DFT results

CuPt2Hf in P4/mmm / r²SCAN / electric field gradient Vzz at Hf: 9.15 ×10²¹ V/m² / absolute value of the nuclear quadrupole coupling constant of hafnium: 745 MHz / maximum hafnium nuclear quadrupole resonance (NQR) frequency: 160 MHz / electric field gradient Vzz at Pt: -19.2 ×10²¹ V/m² / asymmetry parameter η of the Pt EFG tensor: 0.00